DFT results

DD-PBE0 on HSE06 geometries gives the point defect V(Y) in bixbyite yttrium oxide (charge +1, spin 1, on the Y site with 6 O at a mean 2.28 Å, about C1 symmetry, nucleus: O with 3 Y at 2.15 to 2.23 Å, 3.14 Å from the atom with the most spin) (remark: the state is in doubt; the sign means little, as η is near 1) a CQ(¹⁷O) of 0.99 MHz. ωB97X-D3(BJ) gives the gas-phase oxidative addition Ir(hfac)(CO) + H2 → IrH2(hfac)(CO) (hfac: hexafluoroacetylacetonate) a Hirshfeld partial charge on the Ir atom of the first reactant of 0.16 e, a length of the reacting H–H bond in the second reactant of 0.76 Å and a Mayer bond order of the reacting H–H bond in the second reactant of 1.00. HSE06 on r2SCAN geometries gives an In atom (bonded to 5 O; 3.55 Å from the defect) at an O vacancy (charge 0; the missing O was bonded to 1 In, 1 Ga and 2 Zn; nearest metals Ga at 1.5 Å, In at 1.9 Å, Zn at 2.2 Å, Zn at 2.5 Å and In at 3.5 Å) in amorphous InGaZnO4 (cooled at 270 K/ps) (remark: such values missed their lab check, which had only other elements; a learned potential made the glass) a ¹¹⁵In NQCC (C_Q) of -121 MHz. ωB97M-V/C-PCM//B3LYP-D4 gives the aqueous reaction H3PO4 + SiH(SiH3)3 → Si(SiH3)3(OP(O)(OH)2) + H2 (undissociated molecules at 1 mol/L in pure water, no explicit solvent) (remark: checked against only a few measurements) a ΔG of reaction (25 °C) of -39.3 kJ mol⁻¹. RPBE ΔSCF on r2SCAN+rVV10 geometries predicts that an N atom (bonded to H, N and C, and to Mo of the surface) of intact adsorbed 1,2,4-triazole on bare Mo(110) slab (surface coverage 0.89 nm⁻²) (remark: not checked against measurements) has a core-level N 1s binding-energy shift (relative to N bonded to H, C and N in gaseous triazole, after adding the adsorbate-free surface's work function) of -2.61 eV. r2SCAN ΔSCF on r2SCAN+rVV10 geometries gives an As atom (bonded to 3 H, and to Rh of the surface) of intact adsorbed AsH3 on bare Rh(111) slab (surface coverage 1.01 nm⁻²) (remark: its lab check passed, but had no case like this; its calibration, in a metal, may not carry over; at best metastable, as a reacted form is lower) a BE(As 3d5/2) relative to the Fermi edge with single-line experimental calibration of 42.52 eV. r2SCAN on r2SCAN+rVV10 geometries gives a vacancy of Li at the 180° domain wall on (11-20) in R3c LiNbO3 (Y-wall geometry, charge state -1, defect at (0.25, 0.25, 0.25) in the paraelectric parent's rhombohedral setting, one defect per 82 Å² of wall area) (remark: not checked against measurements; uncorrected for its images' field, which can attract the wall) an energy barrier for the DW to step through the point defect, easy direction of motion of 0.099 eV, an Ea for the wall step through the defect, harder direction of 0.155 eV, a highest overall energy barrier for domain-wall motion past the defect in the easier direction of 0.317 eV and an overall migration barrier of the domain wall past the defect in the harder direction of 0.319 eV. r2SCAN + T-matrix gives the point defect Ti(Si) in Si (silicon) (charge state q = 0) (remark: not checked against measurements) a ν_res for phonon scattering of 2.9 THz. r2SCAN+rVV10 predicts that the reaction Ga(CH3)3(g) → Ga(CH3)2* + CH3* (dissociative adsorption; Ga(CH3)2 goes to the N atom and CH3 to the Ga atom) at two bonded surface atoms (bare Ga and bare N) on GaN(11-20) clean surface (1.14 nm² supercell) has a new Ga-N bond length in the product of 1.91 Å and a new C-Ga bond length in the product of 1.97 Å. r²SCAN gives an O atom (bonded to 1 In and 2 Ga; 2.90 Å from the defect) at interstitial H (charge +1; as a hydroxyl; nearest metals Ga at 2.4 Å, Ga at 2.5 Å, In at 2.5 Å, In at 2.6 Å and Ga at 3.1 Å) in amorphous indium gallium oxide with an atomic In:Ga ratio of 1:1 (remark: such values missed their lab check; a learned potential made the glass) an oxygen-17 quadrupolar coupling C_Q of 5.12 MHz and a ηQ of 0.86. r²SCAN gives the P21/c monoclinic phase of ZrO2 with Ca dopants at 3.12% of cation sites and charge-neutralizing O vacancies at 1.56% of sites (coherent with the (111) plane of the polar phase at +2% biaxial strain, in its own most stable orientation, one SQS supercell (Zr31CaO63)) (remark: not checked against measurements) a total energy relative to the ferroelectric orthorhombic (Pca2_1) film of -10.7 meV per formula unit. RPBE on r2SCAN+rVV10 geometries gives lone tin atom on a free-standing one-layer 1T-HfS2 membrane with two S vacancies, one in each face and as near each other as possible (remark: not checked against measurements; may not be converged; assumes that the spin changes freely; leaving the opening costs more) a penetration barrier through the sheet from the landing site of 1.14 eV.